Formula, Symmetry, Method, Cell volume per atom [A^3/atom]
niobium dioxide fluoride, Cc, r²SCAN+D3(BJ), 14
PbSiO4, Cmmm, rMS-RPBEl, 11
intermetallic LaCoCu2, R3m, WC, 17
Cd2Pb2SSe3, P3m1, HSE, 33